Simulation summary

Within r2SCAN with hybrid band edges, amorphous La0.7Zr0.3O1N0.43 on 4H-SiC (remark: a learned potential made the glass; this method failed a lab check: barrier for electrons) is found to have an electron barrier of 0.125 eV.

Within r2SCAN+rVV10 with HSE06 band edges, Cs2PtC2(10-10) contacted by TaO2(110) (remark: this method failed a lab check: a barrier's change between two metals on one substrate) is found to have an electron barrier of 1.39 eV and a hole barrier of 0.124 eV.

Within r2SCAN with hybrid band edges, Al0.5Si0.5O0.39N0.91 in contact with GaN (remark: a learned potential made the glass; this method failed a lab check: barrier for electrons) is found to have an electron barrier of 2.25 eV.

Within r2SCAN+rVV10 with HSE06 band edges, RuSe2(100) contacted by Mo2N(001) (remark: this method failed a lab check: a barrier's change between two metals on one substrate) is found to have an electron barrier of 0.0594 eV and a hole barrier of 1.17 eV.

Within r2SCAN with HSE06 band edges, Ag on top of CdS(0001) (remark: this method failed a lab check: a barrier's change between two contacts on one III–V crystal; this method failed a lab check: a barrier's change between two nitrides or other such compounds on Si or Ge) is found to have an electron barrier of 0.239 eV and a hole barrier of 1.92 eV. Measurements on Ag on CdS find a Schottky barrier for electrons of 0.56 eV (300 K, n-type).

hexagonal CdS(11-20) contacted by TiTe2(0001) was studied in r2SCAN+rVV10 with HSE06 band edges (remark: this method failed a lab check: a barrier's change between two metals on one substrate), where its electron barrier equals 0.807 eV and its hole barrier equals 1.38 eV.

Within r2SCAN+rVV10 with HSE06 band edges, Al5C3N(0001) contacted by NbPd3(001) (remark: this method failed a lab check: a barrier's change between two metals on one substrate) is found to have an electron barrier of 0.619 eV and a hole barrier of 1.68 eV.

Within r2SCAN+rVV10 with HSE06 band edges, TiN(001)/BeO(11−20) is found to have an electron barrier of 3.76 eV.

Within r2SCAN with HSE06 band edges, Sc3Si5 on top of InGaP2(001) (remark: this method failed a lab check: a barrier's change between two contacts on one III–V crystal; this method failed a lab check: a barrier's change between two nitrides or other such compounds on Si or Ge) is found to have an electron barrier of 0.610 eV and a hole barrier of 1.12 eV.

Within r2SCAN with hybrid band edges, La0.6Ca0.4O1.3 in contact with 4H-SiC (remark: a learned potential made the glass; this method failed a lab check: barrier for electrons) is found to have an electron barrier of -0.435 eV.

As2S3(010) contacted by TaC(100) was studied in r2SCAN+rVV10 with HSE06 band edges (remark: this method failed a lab check: a barrier's change between two metals on one substrate), where its electron barrier equals 0.772 eV and its hole barrier equals 1.93 eV.

Within r2SCAN+rVV10 with HSE06 band edges, Fm-3m Fe3Al(110) on Fd-3m CoAl2O4(110) (remark: this method failed a lab check: a barrier's change between two metals on one substrate) is found to have an electron barrier of 2.54 eV and a hole barrier of 2.55 eV.

Within r2SCAN+rVV10 with HSE06 band edges, Im-3m Nb(100) on Pnma SrY2O4(001) (remark: this method failed a lab check: a barrier's change between two metals on one substrate) is found to have an electron barrier of 0.928 eV and a hole barrier of 4.37 eV.

Within r2SCAN+rVV10 with HSE06 band edges, hexagonal Si3N4(10-10) contacted by Ti(0001) (remark: this method failed a lab check: a barrier's change between two metals on one substrate) is found to have an electron barrier of 2.79 eV and a hole barrier of 3.00 eV.

Fm-3m ThN(100) on Pnma BaCu2S2(100) was studied in r2SCAN+rVV10 with HSE06 band edges (remark: this method failed a lab check: a barrier's change between two metals on one substrate), where its electron barrier equals 0.937 eV and its hole barrier equals 1.09 eV.

Tl on AlGaAs2(001) was studied in r2SCAN with HSE06 band edges (remark: this method failed a lab check: a barrier's change between two contacts on one III–V crystal; this method failed a lab check: a barrier's change between two nitrides or other such compounds on Si or Ge), where its electron barrier equals 1.16 eV and its hole barrier equals 0.574 eV.

Within r2SCAN+rVV10 with HSE06 band edges, monoclinic Al2O3(100) contacted by MoC(10-10) (remark: this method failed a lab check: a barrier's change between two metals on one substrate) is found to have an electron barrier of 3.80 eV and a hole barrier of 2.84 eV.

Within r2SCAN+rVV10 with HSE06 band edges, RbDyS2(10-14) contacted by Al(111) (remark: this method failed a lab check: a barrier's change between two metals on one substrate; 4f levels left out) is found to have an electron barrier of 0.815 eV and a hole barrier of 2.33 eV.

GaSe(0001) [P6_3/mmc] contacted by IrO2(100), lattice match 2 was studied in r2SCAN+rVV10 with HSE06 band edges (remark: this method failed a lab check: a barrier's change between two metals on one substrate), where its electron barrier equals 1.04 eV and its hole barrier equals 0.758 eV.

c-BN(110) contacted by Cr(110) was studied in r2SCAN+rVV10 with HSE06 band edges (remark: this method failed a lab check: a barrier's change between two metals on one substrate), where its electron barrier equals 2.99 eV and its hole barrier equals 2.80 eV.

Within r2SCAN+rVV10 with HSE06 band edges, AgAlO2(10-10) contacted by Pd(110) (remark: this method failed a lab check: a barrier's change between two metals on one substrate) is found to have an electron barrier of 0.866 eV and a hole barrier of 2.01 eV.

Within r2SCAN+rVV10 with HSE06 band edges, Fm-3m Fe3Si(111) on R-3m NiCl2(0001) (remark: this method failed a lab check: a barrier's change between two metals on one substrate) is found to have an electron barrier of 1.20 eV and a hole barrier of 3.04 eV.

Within r2SCAN with HSE06 band edges, Gd on GaSb(110) (remark: this method failed a lab check: a barrier's change between two contacts on one III–V crystal; this method failed a lab check: a barrier's change between two nitrides or other such compounds on Si or Ge; 4f levels left out) is found to have an electron barrier of 0.392 eV and a hole barrier of 0.145 eV.

Within r2SCAN+rVV10 with HSE06 band edges, Pm-3n Mo3Si(110) on F-43m AlAs(110) (remark: this method failed a lab check: a barrier's change between two metals on one substrate) is found to have an electron barrier of 0.828 eV and a hole barrier of 1.15 eV.